First-principles data

At the PBE+D3(BJ) level, Sb2Te3 [R-3m] shows an a-axis length of 4.272 angstrom, a lattice parameter c of 29.87 angstrom, a ρ of 6.610 g/cm³ and an average nearest-neighbor distance ⟨d<sub>NN</sub>⟩ of 3.034 angstrom. Experimentally, Sb2Te3 (R-3m) has a = 4.26, c = 30.5 Å (Bi2Te3 type) and a density of 6.5 g/cm³ (300 K).